Within LAK + defect scattering theory, O at a vacancy of Ni near Ni on Al's site in Al₃Ni₂ (space group P-3m1) (in place of one Al atom on the 2d site) (remark: not checked against measurements; another form has nearly the same energy) is found to have an orientationally averaged specific residual resistivity (dilute limit) of 40.5 μΩ cm per at.%.
Within rev-vdW-DF2, a bilayer of ZrSSe (S-Zr-Se from the bottom) on ZrSSe (Se-Zr-S from the bottom) midway between AcB CbA and AcB AcB stacking (sites lettered from the bottom, anions in capitals) (remark: not checked against measurements; sensitive to the choice of valence shells) is found to have an E_rel (reference: AcB CbA stacking) of -1.44 meV per unit cell and a d_int (distance between the layers' facing atomic planes) of 3.072 Å.
an N vacancy near the interface of Al₀.₅Ga₀.₅N strained in-plane to the GaN(0001) lattice (1.5 Å deep on the Al₀.₅Ga₀.₅N side of interface 2 with N-polar (000-1) GaN, 2 Al + 2 Ga neighbours) was studied in hybrid DFT (HSE06) (remark: one site in one model; this method missed its lab check), where its ET,vert(0→+1) − EV(GaN) equals 2.40 eV, its E_relax after vertical transition (0 → +1) equals 0.79 eV and its mass-weighted displacement ΔQ between charge states +1 and 0 equals 2.7 amu^½ Å.
the reaction Mo((CH3)3CN)2(N(CH3)2)2* + H* → Mo((CH3)3CN)2(N(CH3)2)* + HN(CH3)2* on Si-terminated Mo3Si(110) was studied in RPBE//rev-vdW-DF2 (remark: this method puts whole depositions too far uphill), where its ΔE of reaction with adsorbates at infinite separation equals -1.69 eV.